Compound, Symmetry, Theory, Result
Nb3Mo3Ir2, R32, r2SCAN, atomic volume 16.2 Å3/atom
AlOs5Ta2B2, P4/mbm, PBE, heat of formation -0.44 eV/atom